GaMgBaKSe4 [I-4] was studied in DFT (r2SCAN), where its density equals 4.19 g/cm³ and its cohesive energy equals 3.67 eV/atom.

HfPt3S8 [P-3m1] was studied in r2SCAN+rVV10, where its bulk modulus equals 42 GPa.

MnZn3O4 [Pmn21] (temperature: 300) was studied in Boltzmann equation in r2SCAN+U (remark: without scattering by spins), where its mean lattice thermal conductivity in r2SCAN+U at 300 K equals 27.6 W/(m K), its lattice thermal conductivity in its worst direction at 300 K by the Boltzmann equation in r2SCAN+U equals 26.77 W/(m K) and its ratio of the best direction's lattice thermal conductivity to the worst's at 300 K by the Boltzmann equation in r2SCAN+U equals 1.08.

CaY6Bi2MgSe6 [Fm-3m] was studied in r2SCAN+rVV10, where its contrast of the reflectance between polarisations at 555 nm equals 0 points.

Sr4TiMo3O12 [P4/mmm] was studied in DFT (r2SCAN), where its density equals 5.85 g/cm³, its energy above competing phases equals 0 meV/atom, its cohesive energy equals 5.99 eV/atom and its states at Fermi level equals 0.14 per eV per atom.

Within Boltzmann equation in r2SCAN+rVV10, In2Se3 [R3m] (temperature: 300) is found to have a mean lattice thermal conductivity at 300 K by the Boltzmann equation in r2SCAN of 3.36 W/(m K), a lattice thermal conductivity in its worst direction at 300 K by the Boltzmann equation in r2SCAN of 0.95 W/(m K), a ratio of the best direction's lattice thermal conductivity to the worst's at 300 K by the Boltzmann equation in r2SCAN of 4.79, a mean width of the phonons, as a share of their frequency, at 300 K by the Boltzmann equation in r2SCAN of 2.13 % and a share of the lattice thermal conductivity that is tunnelling between modes at 300 K by the Boltzmann equation in r2SCAN of 1.98 %. In the lab, In2Se3 (α) shows a thermal conductivity of 1.05 W/(m K) (300 K).

Within DFT (r2SCAN), In4Al3P7 [I-4m2] is found to have a shear modulus of 41 GPa and a Young's modulus of 104 GPa.

PtTe [R-3m] was studied in r2SCAN+D4, where its formation energy equals -0.34 eV per atom.

CrAl3Mg2O8 [R-3m] (temperature: 300) was studied in Boltzmann equation in PET-OMat, on a structure that the potential relaxed and DFT didn't, where its mean lattice thermal conductivity at 300 K by the Boltzmann equation in a learned potential equals 32.36 W/(m K), its lattice thermal conductivity in its best direction at 300 K by the Boltzmann equation in a learned potential equals 40.03 W/(m K), its lattice thermal conductivity in its worst direction at 300 K by the Boltzmann equation in a learned potential equals 28.53 W/(m K), its ratio of the best direction's lattice thermal conductivity to the worst's at 300 K by the Boltzmann equation in a learned potential equals 1.40, its mean lattice thermal conductivity with one isotope of each element at 300 K by the Boltzmann equation in a learned potential equals 32.78 W/(m K) and its mean width of the phonons, as a share of their frequency, at 300 K by the Boltzmann equation in a learned potential equals 0.76 %.

Within DFT-PBEsol, YMnCo4 [P-6m2] is found to have a phonon-limited resistivity at 300 K along the best direction of 35.51 μΩ cm, a mean spin polarisation of a current that phonons alone scatter of 75 %, a size of the mean spin polarisation of a current that phonons alone scatter of 75 % and a largest spin polarisation along any direction of a current that phonons alone scatter of 78 %.

Within DFT (r2SCAN), Al3Ag [Pm-3m] is found to have a magnetic moment of 0.00 μB per atom.

Within DFT (r2SCAN), NbTi4C3N2 [Immm] is found to have a volume of 10.1 Å³ per atom.

Within r2SCANh, Nb2SrO4 [Pbcm] is found to have an electronic permittivity of 7.66, a lowest optical vibration at Γ of -11 cm⁻¹ and a highest vibration at Γ, with the longitudinal shift of 726 cm⁻¹.

Within DFT (r2SCAN), Cu2SCl [P-4m2] is found to have a magnetic moment of 0.00 μB per atom.

Within strained cells' stresses (r2SCAN+rVV10), Tl2SrPbSi2Te6 [P-31c] (temperature: 600, bands: hse06, carriers: electrons, doping: 19) is found to have a longitudinal modulus, as AMSET was given it of 41 GPa.

Al6Co5Fe5Si4 [I-4] was studied in DFT-PBEsol, where its volume equals 10.8 Å³ per atom.

Al2Ga3InMg4Li2Te10 [P2] was studied in hybrid DFT (HSE06), where its computed band gap equals 0.72 eV.

Within DFT (r2SCAN), SnAl4K2Te8 [P4] is found to have a volume of 32.5 Å³ per atom.

Sc2TcNi [P4/mmm] was studied in DFT (r2SCAN), where its shear modulus equals 35 GPa and its Young's modulus equals 95 GPa.

Nb8TiZr7O24N8 [P1] was studied in hybrid DFT (HSE06), where its static dielectric constant equals 25.0.

Within DFT-PBEsol, the Al3Be (110) surface [Pm-3m] is found to have a surface energy of 1.06 J/m².

the GaInTe5 (110) surface [I-4] was studied in DFT (r2SCAN), where its surface energy equals 0.22 J/m².

BeZr2SiTe [P-6m2] (spin-orbit: if heavy) was studied in the Boltzmann equation for a metal (r2SCAN, scaled by Ziman's formula, with PBEsol's spin-orbit correction), where its phonon-limited resistivity at 77 K by Ziman's formula in r2SCAN, with any correction for spin-orbit coupling equals 2.84 μΩ cm.

CaTi2Ge2O9 [R-3c] was studied in DFT-PBEsol, where its formation energy equals -2.51 eV per atom.